## hexagonal gallium nitride, Be–Fe defect pair (Beᵢ–Fe_Ga), charge +2, spin 5/2, about Cs symmetry, nucleus: Ga with 4 N at 1.93 to 1.95 Å, 3.21 Å from the atom with the most spin, mean of 2 alike
HSE results
remark: the isotropic part lacks core polarization
gallium-69 hyperfine parameter along the principal axis of weakest coupling: 5.18 MHz
middle principal value of A(⁶⁹Ga) by magnitude: 5.98 MHz
⁶⁹Ga A-tensor eigenvalue of largest magnitude: 8.94 MHz